When CN$_6$O (space group Pnma) (P = 3 GPa) is calculated with r2SCANh, the calculated band gap is 4.44 eV.